compound  symmetry  case  theory  remark  result
Rh2Ga9  Pc  r2SCAN structure, axes b < a < c  r²SCAN + SOC + Boltzmann transport with a constant mean free path  the same calculation in r2SCAN missed its lab check  ordinary Hall effect (OHE) coefficient averaged over orientations at 295 K (weak field, negative for electrons) -0.748 ×10⁻¹⁰ m³/C
BH3* dissociation to BH2* + H* on F/Ir(111) with 7.8 F atoms/nm²  -  cell cross-section 1.03 nm^2  harmonic transition-state theory on RPBE//rev-vdW-DF2  any barrier to entering the layer is left out; no saddle was found on the path  common logarithm of the reaction probability per surface collision from the gas phase at 300 °C, layer blocking not included 0.0
tBuOH adsorbed on amorphous SiO2 with 4.1 OH per nm²  -  coverage 0.69 per nm², intact  HSE06-D3//r²SCAN+rVV10  the same calculation in r2SCAN+rVV10 missed its lab check; one small patch, and a learned potential made the glass; the surface is metastable, as it has a lower form  adsorption energy, defined as E(adsorbate/surface) − E(surface) − E(free adsorbate) -1.17 eV
clean NiSi(010) slab (Miller indices referred to the Pnma cell with b shortest)  -  O atom (bonded to Si and 2 Ni of the surface) of reacted O3 (split into O (on Si) and 2 × O (on Ni and Si)), adsorption density 0.89 nm⁻²  r²SCAN+rVV10  the thin slab distorts; the surface is metastable, as it has a lower form; other products may be lower  distance from adsorbate O to the bonded surface Si atom 1.63 angstrom; minimum O–Ni bond distance to the substrate 1.94 angstrom; max. O-Ni bond length (adsorbate-substrate) 1.96 angstrom; vertical position with respect to the top non-H surface atom prior to adsorption 0.9 angstrom
gas-phase dissociative electron attachment e⁻ + SiMe2(OEt) → SiMe2 + OEt⁻  -  -  r²SCAN-D4//ωB97X-D3(BJ)  not checked against measurements  reaction threshold energy from thermochemistry at 0 K 2.33 eV
AlN(0001) with a mixed 3:1 NH2:NH3 termination, one group on every top Al atom  -  reaction N-H* + Si(nPr)(OMe)3 → N-Si(nPr)(OMe)2* + MeOH (Si(nPr)(OMe)3 = trimethoxy(propyl)silane), simulation cell cross-section 1.00 nm²  rev-vdW-DF2//r²SCAN+rVV10  not checked against measurements; the polar slab has an unscreened field  ΔE_r for forming the adsorbed products from the non-interacting reactants 0.40 eV; energy of the separated products relative to the separated reactants 0.78 eV; ΔE, separated reactants → separated products, annealed surface 0.55 eV; product desorption energy 0.37 eV
orthorhombic Pca2₁ HfO2  -  (011) film, ε_biax = +1%, homogeneous ferroelectric switching with a tetragonal intermediate structure  DFT (r2SCAN)  the same calculation in r2SCAN+rVV10 missed its lab check; the tetragonal structure is no minimum here, so the path may pass by others; real films switch at far lower fields  homogeneous-switching coercive field from the path's steepest slope, forward 17.9 MV/cm; intrinsic coercive field from max. dE/dP along the path, backward switching 17.8 MV/cm
amorphous indium-gallium oxide (2:1 In:Ga)  -  O atom (bonded to 2 In and 2 Ga at 1.94 to 2.22 Å), melt-quench model no. 1, without defects  r²SCAN with semicore states  such values missed their lab check; a learned potential made the glass  ¹⁷O QCC (C_Q) -2.20 MHz
CH3C(CH)O/Ru(10-15)  -  -  r²SCAN+rVV10//rev-vdW-DF2  the same calculation in rev-vdW-DF2 missed its lab check  formation energy referenced to gas-phase CH4, H2O and H2 2.00 eV
amorphous InGaZnO4 of low density (4.75 g/cm³)  -  Zn atom (neighbours O at 1.89, 2.04, 2.04 and 2.14 Å; nearest metal Ga at 2.70 Å), defect-free, quenched sample 8  r²SCAN ΔSCF  not checked against measurements; a learned potential made the glass  Zn 2p binding energy relative to the average for zinc in the defect-free film 0.56 eV
Ge(100)-p(2×2) (clean, buckled dimers)  -  surface Ge atom (bonded to H and 3 Ge; 0.4 Å below the adsorbate-free surface's top heavy atom) beside reacted GeH4 (split into GeH3 (on Ge) and H (on Ge)), adsorption density 0.78 nm⁻²  r²SCAN on r²SCAN+rVV10 geometries  other products may be lower  ground-state QTAIM charge of Ge 0.24 e; net Bader charge of the core-ionized germanium atom, core-hole charge included -0.03 e
F-43m 3C-SiC with Sb impurities filling 3.12% of the Si sites (N_Sb = 1.5×10²¹ cm⁻³)  -  periodic charge-neutral doping, pristine r2SCAN lattice constants, SOC not included  DFT (r2SCAN)  the same calculation in HSE06 missed its lab check  optical effective mass of the undoped host in the rigid-band approximation at the same electron concentration 0.372 mₑ; unscreened plasmon energy of the undoped host at matched electron density in the rigid-band approximation (RBA) 2.37 eV
yttrium-doped wurtzite Al0.75Sc0.25N (2.08% of cation sites)  -  fully relaxed, single Al35Sc12YN48 SQS  DFT (r2SCAN)  the same calculation in r2SCAN+rVV10 missed its lab check  k_t² 14.8 %
amorphous indium-zinc oxide (5:1 In:Zn)  -  O atom (neighbours In at 2.08 Å (which has 6 O), In at 2.22 Å (6 O), Zn at 2.25 Å (5 O), In at 2.27 Å (6 O)), melt-quench model no. 2, without defects  LAK ΔSCF on r²SCAN geometries  not checked against measurements; a learned potential made the glass  O 1s binding energy relative to the average for oxygen in the defect-free film -0.43 eV
one Cl atom replacing one O atom in amorphous In-Ga oxide (In:Ga atomic ratio 3:1)  -  charge +1, as a chloride ion, with Cl bonded to In at 2.55 Å, In at 2.56 Å, In at 2.58 Å  DFT (r2SCAN)  a learned potential made the glass  ω_max of the defect (harmonic, host fixed) 269 cm-1; Bader charge on that Cl atom -0.64 e
beta-MoGe2  I4/mmm  r2SCAN structure  r²SCAN + SOC + Boltzmann transport with a constant mean free path  not checked against measurements  orbital MR (B ⊥ I, Bλ = 100 T nm, three-axis average) 0.91 %; orbital MR (B ⊥ I, Bλ = 1000 T nm, three-axis average) 40 %; orbital contribution to the longitudinal magnetoresistance at Bλ = 100 T nm, averaged over x, y and z 0.11 %; orbital contribution to the longitudinal magnetoresistance at Bλ = 1000 T nm, averaged over x, y and z 1.2 %
zircon-type hafnium silicate  -  Si(Hf) center, charge -1, spin 1/2, about C1 symmetry, nucleus: O with 1 Si at 1.59 Å and 1 Hf at 2.08 Å, 2.7 Å from the atom with the most spin  r²SCAN on HSE06 geometries  in a test radical the isotropic part was over 25% off the all-electron value  ¹⁷O A_iso -60.6 MHz; ¹⁷O anisotropic hfi parameter (A∥ − a)/2 -5.13 MHz
an O vacancy near the interface of amorphous Al2O3 on amorphous In3GaZn2O8  -  4.2 Å into the amorphous Al2O3 from interface 2, at a site bonded to 3 Al  hybrid DFT (HSE06)  one site in one model; one charge is only metastable; not converged with the cell's size; an unsure charge correction; a lower structure may be missing; this method missed its lab check  defect level (+2/+1) above E_V of a-In3GaZn2O8 4.40 eV; depth of the (+2/+1) defect level below the conduction band edge of amorphous In3GaZn2O8 -2.14 eV; defect level (+2/+1) above E_V of a-Al2O3 4.70 eV; depth of the (+2/+1) defect level below the conduction band edge of amorphous Al2O3 0.74 eV; defect level (+2/0) above E_V of a-In3GaZn2O8 3.83 eV; depth of the (+2/0) defect level below the conduction band edge of amorphous In3GaZn2O8 -1.57 eV
reaction Mo((CH3)3CN)2(N(CH3)2)2* → Mo((CH3)3CN)2(N(CH3)2)* + N(CH3)2* on Mo(110)  -  -  RPBE//rev-vdW-DF2  -  forward barrier E_a,fwd, referenced to the adsorbed reactant 0.64 eV; TS energy vs. gas-phase reactant 0.21 eV
the reaction Al(acac)Cl2* → AlCl2* + acac* on Al/Ni-terminated NiAl(110)  -  acac: acetylacetonate  harmonic transition-state theory on optB88-vdW//rev-vdW-DF2  the same calculation in rev-vdW-DF2 missed its lab check on barriers  log10(k_f/s⁻¹) at 200 °C 5.9; log10(k_f/s⁻¹) at 300 °C 7.3; log10(k_f/s⁻¹) at 400 °C 8.2; log10(k_rev/s⁻¹) at 300 °C, per site at unit coverages 10.7; log10 of the reactive sticking coefficient at 300 °C -1.1
zb-Al0.75Sc0.25N:B with B on 2.08% of cation sites  -  fully relaxed, single Al35Sc12BN48 SQS  HSE06 on r²SCAN+rVV10 geometries  not checked against measurements  energy referenced to the wurtzite polymorph 100.8 meV per formula unit
amorphous InGaZnO_x (In/Ga/Zn molar ratio 3/1/1)  -  In atom (bonded to 6 O at 2.05 to 2.45 Å), melt-quench model no. 2, without defects  r²SCAN with semicore states  such values missed their lab check, which had only other elements; a learned potential made the glass  QCC C_Q for In-115 285 MHz
wurtzite gallium nitride  P6_3mc  Sr(Ga) center, q = -1, defect density 1×10²⁰ cm⁻³, without phonon-carrier scattering, orientational average  PBEsol (partly with r²SCAN force constants) + T-matrix and Boltzmann transport  the same calculation in r2SCAN missed its lab check on dopants that give free carriers; the defect's scattering is probably a little low; from a small supercell, whose images affect the defect strongly  lattice contribution to thermal conductivity at 300 K including boundary scattering with L_b = 20 nm 15.9 W/(m K); lattice contribution to thermal conductivity at 300 K including boundary scattering with L_b = 100 nm 34.2 W/(m K); lattice contribution to thermal conductivity at 300 K including boundary scattering with L_b = 1000 nm 58.3 W/(m K)
rock-salt MgO supercell with 2 of its 16 Mg atoms replaced by Be  -  single SQS, (111) film under -2% biaxial strain, space group P1, pseudocubic axes a ≤ b ≤ c  DFT (PBEsol)  the same calculation in r2SCAN+rVV10 missed its lab check; r2SCAN+rVV10 missed a lab check of how strain shifts anatase's soft mode  polar soft-mode frequency ω_SM along a 379 cm-1; soft-mode frequency along the b axis 468 cm-1; polar soft-mode frequency ω_SM along c 387 cm-1; soft-mode dielectric strength normalised to the sum over all polar phonons (E ∥ a) 0.10; proportion of the ionic dielectric response along b arising from the soft phonon 0.13; soft-mode fraction of the ionic dielectric constant along c 0.26